First-principles data

r2SCAN predicts that a (10-11)-oriented surface of Mo2V3Nb2 (R-3m) (11.2 Å thick film) has a surface energy of 2.92 J/m².
r2SCAN gives a (100)-oriented surface of Zn3SSe2 (I-4m2) (3.9 Å thick film) a surface energy of 0.37 J/m².
LDA (VWN) gives a (001)-oriented surface of CeSb (Fm-3m) (15.7 Å thick film) (remark: doubtful: it includes the strain energy of another functional's geometry) a surface energy of 0.77 J/m².
PBEsol gives a (100)-oriented surface of Cs4TeHI (I4mm) (8.5 Å thick film) a surface energy of 0.20 J/m².
PET-OMAD-S (machine-learned potential) gives a (110)-oriented surface of GaCuZr (F-43m) (10.5 Å thick film) a surface energy of 1.91 J/m².
HSE06 predicts that the (010) surface of Ca2NiCuSn4 (Amm2) (10.9 Å film) (remark: doubtful: it includes the strain energy of another functional's geometry) has a surface energy of 0.72 J/m².
r2SCAN gives a (001)-oriented surface of NbTaGe (Pnma) (8.4 Å thick film) a surface energy of 2.33 J/m².
PET-OMat-S (machine-learned potential) predicts that the (100) surface of Pt7Sn3 (C2/m) (15.2 Å film) has a surface energy of 0.78 J/m².
r2SCAN predicts that a (110)-oriented surface of ZnLiNaSe2 (C2/m) (3.8 Å thick film) has a surface energy of 0.35 J/m².
PET-OMAD-S (machine-learned potential) gives a (001)-oriented surface of Y2GeAs (Cmcm) (7.9 Å thick film) a surface energy of 1.21 J/m².
PBEsol gives a (100)-oriented surface of YTe2 (P4/nmm) (6.6 Å thick film) a surface energy of 0.72 J/m².
r2SCAN predicts that the (110) surface of Y2IrIn (P4/mmm) (12.1 Å film) has a surface energy of 1.08 J/m².
HSEsol gives a (100)-oriented surface of ordered In2S1.5Se1.5 (C2) (14.7 Å thick film) (remark: doubtful: it includes the strain energy of another functional's geometry) a surface energy of 0.39 J/m².
SevenNet-0 (machine-learned potential) gives a (110)-oriented surface of Ti2HfSb (Cmcm) (7.6 Å thick film) a surface energy of 1.66 J/m².
r2SCAN gives a (001)-oriented surface of CuCo6 (C2/m) (22.0 Å thick film) a surface energy of 2.71 J/m².
r2SCAN+rVV10 gives a (10-10)-oriented surface of InNi2Mg (P63/mmc) (7.4 Å thick film) a surface energy of 1.97 J/m².